Computed values

## C4HfTaW2 (No. 12)
vdW-DF-cx results
remark: doubtful: it includes the strain energy of another functional's geometry
formation energy from the elements: -0.4 eV per atom

## HgSSnTe (No. 123)
PET-MAD-S 1.6 (machine-learned potential) results
remark: without LO-TO splitting
top zone-centre optical mode: 162 cm^-1

## C34H20F4O2 (P-1), at 3 GPa
HISS results
remark: doubtful
CBM effective mass: 2.01 m0

## C18H12Br4 (P-1), +1.2% biaxial strain in the (001) plane
r²SCAN+D3(BJ) results
remark: doubtful
harmonic average of the effective mass of holes over crystal directions: 0.592 m0

## cubic CaNbO3
PBEsol+DMFT results
calculated bandgap energy: 0.0 eV

## Al4Pt2TiW (No. 25)
rMS-RPBEl results
near-Fermi-level density of states (DOS, window half-width ≈ 0.2 eV): 0.501 states/eV per atom

## GaSeTeTl (No. 187), -4.5% biaxial strain parallel to (0001)
r²SCAN+D3(BJ) results
lattice strain perpendicular to the (0001) planes: 6.831 %

## AgGaMg2SeTe3 (No. 8)
LMBJ results
remark: doubtful
CBM effective mass: 0.22 m0

## SSeW (No. 156), +0.75% biaxial strain parallel to (0001)
r²SCAN+D3(BJ) results
CBM effective mass: 0.40 m0

## La2Ir4GaSi3 (P-4m2)
DFT-HSE06 results
near-Fermi-level density of states (DOS, window half-width ≈ 0.2 eV): 0.482 states/eV per atom

## Co2O3 (Cmcm)
PET-OMat-S (machine-learned potential) results
remark: not the ground state
cell volume per atom: 9 Å3/atom

## AgC4P3 (No. 46)
B1WC results
calculated smallest direct gap: 0.627 eV
median optical transition energy E_med: 1.902 eV

## Br3RbV (No. 194), ε_[1-100] = +1.5%, uniaxial
DFT-r2SCAN results
calculated bandgap energy: 1.6 eV

## Al3W4 (No. 139)
DFT-r2SCAN results
near-Fermi-level density of states (DOS, window half-width ≈ 0.2 eV): 0.444 states/eV per atom

## PbHg3Te4 (Amm2)
DFT-r2SCAN results
near-Fermi-level density of states (DOS, window half-width ≈ 0.2 eV): 0.229 states/eV per atom

## Ag9NiTa2 (No. 139), 67% unlike-species pairs, I4/mmm ordering
PBEsol+DMFT results
calculated bandgap energy: 0.0 eV